Experimentally, MoS2 (P63/mmc) has an electron affinity of 4 eV. With r2SCAN+D3(BJ), we obtain for a sheet of 3R-MoS2 (space group R3m) (2 layers) (remark: doubtful) an E_vac − E_CBM of 4.40 eV.
With PBEsol, we obtain for the (0001) face of trigonal tellurium (4.0 Å thin film) (remark: doubtful) a mean nearest-neighbour (NN) spacing of 2.588 Å and a shortest interatomic distance d_min of 2.588 Å.
With PBE+D3(BJ), we obtain for a two-dimensional (2D) nanosheet of CdTeMoO6 (space group P-42_1m, tetragonal) (1 monolayer) (remark: doubtful) a direction-averaged hole mass m_h (harmonic mean) of 7.980 m₀.
With MACE-MPA-0 (machine-learned potential), we obtain for the (100) surface of RuIrCo (space group Imm2) (6.7 Å film) a surface energy γ of 2.65 J/m2.